Simulation summary

According to r²SCAN with semicore states, an O atom (bonded to 2 In and 1 Ga at 1.83 to 2.18 Å) in amorphous InGaZnO4 (quenched structure 6, no defects) (remark: such values missed their lab check; a learned potential made the glass) has a quadrupole coupling C_Q of ¹⁷O of 5.43 MHz. At the r²SCAN with semicore states level, an O atom (bonded to 2 In and 2 Zn at 2.09 to 2.13 Å) in a-InZnO (In:Zn = 1:1) (quenched structure 3, no defects) (remark: such values missed their lab check; a learned potential made the glass) shows a quadrupole coupling C_Q of ¹⁷O of 3.21 MHz. According to r²SCAN with semicore states, an O atom (bonded to 3 Ga at 1.85 to 1.98 Å) (the lower in coupling of 2 such) in a-InGaO (In:Ga = 1:5) (quenched structure 1, no defects) (remark: such values missed their lab check; a learned potential made the glass) has a quadrupole coupling C_Q of ¹⁷O of 4.95 MHz. At the HSE06 on r²SCAN geometries level, an O atom (bonded to 3 Ga; 2.99 Å from the defect) at interstitial H (charge +1; as a hydroxyl; nearest metals Ga at 2.5 Å, Ga at 2.5 Å, In at 2.6 Å, Ga at 2.7 Å and In at 3.1 Å) in amorphous 2:2:1 indium-gallium-zinc oxide (remark: such values missed their lab check; a learned potential made the glass) shows a quadrupole coupling C_Q of ¹⁷O of 4.96 MHz.